Si0.25Ge0.75 (001) 2x1, clean, fully strained to Si, in-plane strain −3.0%, reaction SiH2Cl2(g) → SiHCl2* + H* (dissociative adsorption) at the two atoms of one dimer (bare Si and bare Si), 2.36 nm² cell by r²SCAN+rVV10 (remark: this method missed its lab check on barriers; one random arrangement of the alloy) → activation barrier (from the adsorbed state) 0.18 eV, transition-state energy (relative to the separated reactants) -0.20 eV, reverse barrier 2.13 eV, overall barrier (largest rise from any state to a later one) 0.18 eV
bare ruthenium(0001), reaction MoCp2H2 → C10H11Mo* + H* (by C-H scission; MoCp2H2 = bis(cyclopentadienyl)dihydridomolybdenum), 1.01 nm² cell by RPBE//r²SCAN+rVV10 (remark: r2SCAN+rVV10 missed its lab check on barriers; crowded by its periodic images; the adsorbed molecule has a nearly broken bond) → activation barrier (from the adsorbed state) 0.97 eV
fluorinated wz-ZnO(10-10), 11.9 F nm⁻², ligand transfer F* + Zn(C2H5)2 → C2H5* + ZnF(C2H5), which hands C2H5 to a top Zn atom (originally bonded to 4 F and 1 O), 1.34 nm² cell by RPBE//r²SCAN+rVV10 (remark: r2SCAN+rVV10 missed its lab check on barriers; its electronic state is in doubt; other bonds change too; the saddle may be that of another motion; the surface is metastable, as it has a lower form; this method's largest rise lies between other states) → activation barrier (from the adsorbed state) 0.22 eV, overall barrier (largest rise from any state to a later one, desorption included) 0.85 eV
adsorbate-free GaAs(110), reaction AsH3(g) → AsH2* + H* (dissociative adsorption; AsH2 goes to the Ga atom and H to the As atom) at two top atoms that surface each other across a trough (bare Ga and bare As), 1.35 nm² cell by r²SCAN+rVV10 (remark: this method missed its lab check on barriers) → activation barrier (from the adsorbed state) 0.44 eV, transition-state energy (relative to the separated reactants) -0.22 eV, reverse barrier 0.23 eV
otherwise H-covered Si(001)-2×1 with unrebonded SB steps, reaction SiH4(g) → SiH3* + H* (dissociative adsorption) at two neighbouring atoms of a step's edge (bare Si and bare Si), 4.73 nm² cell by HSE06-D3(BJ)//r²SCAN+rVV10 (remark: r2SCAN+rVV10 missed its lab check on barriers; a spin crossing wasn't calculated) → activation barrier (from the adsorbed state) 0.15 eV, transition-state energy (relative to the separated reactants) -0.18 eV, reverse barrier 2.28 eV, overall barrier (largest rise from any state to a later one) 0.15 eV
hydroxylated α-Al2O3(0001) with 15.3 bridging OH/nm², reaction O-H* + B2H6 → O-B2H5* + H2 (first ligand exchange), 1.37 nm² cell by ωB97M-V//r²SCAN+rVV10 (remark: r2SCAN+rVV10 missed its lab check on barriers; a lower path may exist; other bonds change too) → activation barrier (from an intermediate) 2.31 eV, transition-state energy (relative to the separated reactants) 1.61 eV, reverse barrier (from the adsorbed products) 0.69 eV, overall barrier (largest rise from any state to a later one, desorption included) 2.31 eV
Ge(100)-(2×1), with one OH and one H on each dimer, and every OH on the same side of the row, etch step (*Ge)2(*GeH)Ge(OH) + HCl(g) → (*Ge)2(*GeH)GeCl + H2O(g) (HCl replacing OH), at the Ge that starts bonded to O at 1.80, Ge at 2.44, Ge at 2.45 and Ge at 2.52 Å, whose 1.80 Å bond breaks, 1.28 nm² cell by rev-vdW-DF2//r²SCAN+rVV10 (remark: r2SCAN+rVV10 missed its lab check on barriers; a higher saddle may lie on the way; the saddle covers only a later part of the step) → activation barrier (from the start of the path) 0.05 eV, transition-state energy (relative to the separated reactants) -0.68 eV, overall barrier (largest rise from any state to a later one, desorption included) 0.59 eV
5-coordinate surface site on α-AlF3(01-12), ligand transfer F* + GeCl4 → Cl* + GeFCl3, which hands Cl to a top Al atom (originally bonded to 5 F), 1.92 nm² cell by r²SCAN+rVV10 (remark: this method missed its lab check on barriers; a lower path may exist) → activation barrier (from the adsorbed state) 0.47 eV, transition-state energy (relative to the separated reactants) -0.26 eV, reverse barrier (from the adsorbed products) 0.11 eV